GeSi6C in Pm (+1.6% uniaxial strain parallel to [010]) was studied in DFT-PBEsol, where its average volume per atom equals 17.7 Å³/atom. Al3Ga2Sc3N8 in Cm was studied in DFT-PBE, where its formation enthalpy equals -1.09 eV/atom.